{"formula": "TbSiBO5", "sg": "P31", "xc": "r2SCAN meta-GGA", "high-frequency relative permittivity": 3.22, "min. optical phonon freq. [cm-1]": 83, "ω_max(Γ) with LO–TO splitting [cm-1]": 1169, "width of the range with a negative dielectric constant within the 770–1250 cm⁻¹ window [cm-1]": 79}
{"formula": "CuLa₃Se₇Sn", "sg": "P6₃", "xc": "r2SCAN meta-GGA", "high-frequency relative permittivity": 7.97, "min. optical phonon freq. [cm-1]": 38, "ω_max(Γ) with LO–TO splitting [cm-1]": 266, "largest principal refractive index": 2.83, "average transverse effective charge of tin [e]": 3.05}
{"formula": "KNO3", "sg": "R3m", "xc": "r2SCAN meta-GGA", "high-frequency relative permittivity": 2.17, "frequency of the softest optical mode at the Brillouin-zone center [cm-1]": 122, "ω_max(Γ) with LO–TO splitting [cm-1]": 1465, "average frequency ω_avg of the polar lattice vibrations [cm-1]": 150}
{"formula": "NiS₂Th", "sg": "P3m1", "xc": "r2SCAN meta-GGA", "high-frequency relative permittivity": 13.99, "min. optical phonon freq. [cm-1]": 94, "ω_max(Γ) with LO–TO splitting [cm-1]": 335, "largest principal refractive index": 3.80, "average transverse effective charge of nickel [e]": -1.29}
{"formula": "B₂KO₆Ta", "sg": "Pmn2₁", "xc": "r2SCAN meta-GGA", "high-frequency relative permittivity": 3.05, "frequency of the softest optical mode at the Brillouin-zone center [cm-1]": -13, "ω_max(Γ) with LO–TO splitting [cm-1]": 1537, "ionic contribution to the static dielectric constant": 8.6}
{"formula": "C₂Cl₂O₄Pb₂", "sg": "C2/m", "xc": "r2SCAN meta-GGA", "high-frequency relative permittivity": 4.23, "min. optical phonon freq. [cm-1]": 34, "ω_max(Γ) with LO–TO splitting [cm-1]": 1731}
{"formula": "bismuth tetratitanate", "sg": "C2/c", "xc": "r2SCAN meta-GGA", "high-frequency relative permittivity": 6.03, "frequency of the softest optical mode at the Brillouin-zone center [cm-1]": 45, "ω_max(Γ) with LO–TO splitting [cm-1]": 957, "average frequency ω_avg of the polar lattice vibrations [cm-1]": 101}
{"formula": "HfLiRbTe₃", "sg": "Pnma", "xc": "r2SCAN meta-GGA", "high-frequency relative permittivity": 6.94, "min. optical phonon freq. [cm-1]": 12, "ω_max(Γ) with LO–TO splitting [cm-1]": 360, "largest principal refractive index": 3.04, "maximum principal-axis Born charge Z* for Hf [e]": 7.56}
{"formula": "BaBiLaS₃Se", "sg": "Pnma", "xc": "r2SCAN meta-GGA", "high-frequency relative permittivity": 7.56, "frequency of the softest optical mode at the Brillouin-zone center [cm-1]": 30, "ω_max(Γ) with LO–TO splitting [cm-1]": 289, "average frequency ω_avg of the polar lattice vibrations [cm-1]": 60}
{"formula": "ClINbS₂", "sg": "P-1", "xc": "r2SCAN meta-GGA", "high-frequency relative permittivity": 5.64}
{"formula": "potassium perrhenate", "sg": "I4₁/amd", "xc": "r2SCAN meta-GGA", "high-frequency relative permittivity": 2.35, "frequency of the softest optical mode at the Brillouin-zone center [cm-1]": 21, "ω_max(Γ) with LO–TO splitting [cm-1]": 1009}
{"formula": "CsF₅K₂Rb₂", "sg": "Immm", "xc": "r2SCAN meta-GGA", "high-frequency relative permittivity": 2.09}
{"formula": "defect chalcopyrite HgGa2Se4", "sg": "I-4", "xc": "r2SCAN meta-GGA", "high-frequency relative permittivity": 7.62}
{"formula": "Zr2WO6F2", "sg": "Cmm2", "xc": "r2SCAN meta-GGA", "high-frequency relative permittivity": 4.24}
{"formula": "Ba3Cu2Sc2O5S2", "sg": "I4/mmm", "xc": "r2SCAN meta-GGA", "high-frequency relative permittivity": 5.36, "min. optical phonon freq. [cm-1]": 44, "ω_max(Γ) with LO–TO splitting [cm-1]": 771}
{"formula": "AgCuLu₂Te₄", "sg": "P3m1", "xc": "r2SCAN meta-GGA", "high-frequency relative permittivity": 9.60}